Simulation summary

[r²SCAN] Cu2BeSiSe4 in Pmn21: theoretical density = 5.06 g cm⁻³, energy relative to competing phases = 25 meV/atom, cohesion energy = 3.79 eV/atom
[r²SCAN+rVV10] NaMnBi in Cmcm: theoretical density = 6.32 g cm⁻³, energy relative to competing phases = 53 meV/atom, cohesion energy = 2.66 eV/atom
[r²SCAN] K2SiAs2 in Ibam: theoretical density = 2.87 g cm⁻³, cohesion energy = 3.01 eV/atom
[r²SCAN+D4] NO3Br in P21/m: theoretical density = 2.67 g cm⁻³, energy relative to competing phases = 81 meV/atom
[r²SCAN] MgTi2O2(AsO4)2 in P2_1/c: theoretical density = 3.81 g cm⁻³, energy relative to competing phases = 14 meV/atom, cohesion energy = 5.37 eV/atom
[r²SCAN] HfTiRe in I4mm: theoretical density = 12.92 g cm⁻³, energy relative to competing phases = 104 meV/atom, cohesion energy = 6.47 eV/atom, density of states at the Fermi level = 0.53 per eV per atom
[r²SCAN+rVV10] MgHgCd2Te4 in C2: theoretical density = 6.19 g cm⁻³, energy relative to competing phases = 108 meV/atom, cohesion energy = 2.35 eV/atom
[r²SCAN] InGa2AsTe3 in Cm: theoretical density = 5.51 g cm⁻³, energy relative to competing phases = 41 meV/atom, cohesion energy = 2.93 eV/atom
[r²SCAN+rVV10] RbKGe2Cl6 in P2_1/c: theoretical density = 2.81 g cm⁻³, energy relative to competing phases = 0 meV/atom, cohesion energy = 3.33 eV/atom
[r²SCAN] Tl2FeBrF4 in P4/mmm: theoretical density = 6.60 g cm⁻³, energy relative to competing phases = 10 meV/atom, cohesion energy = 3.77 eV/atom
[r²SCAN] KPt2N in P4/mmm: theoretical density = 8.28 g cm⁻³, cohesion energy = 4.14 eV/atom, density of states at the Fermi level = 0.652 per eV per atom
[r²SCAN+rVV10] Gd2SnS4 in I-42d: theoretical density = 6.14 g cm⁻³, energy relative to competing phases = 74 meV/atom, cohesion energy = 5.26 eV/atom
[r²SCAN] Li3IrPd2 in P4/mmm: theoretical density = 8.61 g cm⁻³
[r²SCAN+rVV10] CaBe2BN3 in Amm2: theoretical density = 2.30 g cm⁻³, energy relative to competing phases = 133 meV/atom, cohesion energy = 5.59 eV/atom
[r²SCAN] K2Ga2As2O7 in Imm2: theoretical density = 3.41 g cm⁻³, energy relative to competing phases = 23 meV/atom, cohesion energy = 4.36 eV/atom
[r²SCAN] Li3Ir in Fm-3m: theoretical density = 6.80 g cm⁻³, cohesion energy = 2.89 eV/atom, density of states at the Fermi level = 0.162 per eV per atom